Simulation summary

crystal & symmetry & system & theory & result \\
\hline
monoclinic TlLa2NaTe4 & P2/m & - & DFT-r2SCAN & cell parameter a 8.091 Å; b 4.667 Å; lattice parameter c 8.287 Å \\
rhombohedral ZrHfCS & R3m & - & DFT-r2SCAN & cell parameter a 3.388 Å; lattice parameter c 18.33 Å \\
orthorhombic lanthanum cuprate & Cmce & Cd-for-La substitution, 1 in 8 & DFT-r2SCAN & cell parameter a 5.311 Å; b 13.15 Å; lattice parameter c 5.331 Å; mean dopant-site bond length (CN = 8) 2.621 Å; change in cell volume per atom -2.295 % \\
monoclinic Nb2B3 & C2/c & Hf-for-Nb substitution (12-fold site), 1 in 20 & DFT-r2SCAN & cell parameter a 3.317 Å; b 19.50 Å; lattice parameter c 3.130 Å; mean dopant-site bond length (CN = 12) 2.468 Å; change in cell volume per atom 0.381 % \\
rhombohedral AlBiO3 & R3c & Cu-for-Al substitution, 1 in 8 & DFT-r2SCAN & cell parameter a 5.390 Å; lattice parameter c 13.35 Å; mean dopant-site bond length (CN = 6) 1.990 Å; change in cell volume per atom 0.937 % \\
K2PbSn2Se4 & C2/m & - & DFT-HSE06 & cell parameter a 17.81 Å; b 4.202 Å; lattice parameter c 8.635 Å; ρ 4.892 g/cm^3; average nearest-neighbor distance ⟨dNN⟩ 2.856 Å; conventional-cell β 118.2 degrees \\
BaPtPd2Ga4 & R-3m & In substituting for Ga (13-fold site), 1 in 16 & DFT-r2SCAN & cell parameter a 4.324 Å; lattice parameter c 29.49 Å; mean dopant-site bond length (CN = 13) 2.921 Å; change in cell volume per atom 1.097 % \\
tetragonal TaZrSi & I4/mmm & - & DFT-r2SCAN & cell parameter a 3.844 Å; lattice parameter c 14.73 Å; ρ 9.159 g/cm^3; average nearest-neighbor distance ⟨dNN⟩ 2.751 Å; closest atom–atom distance 2.718 Å \\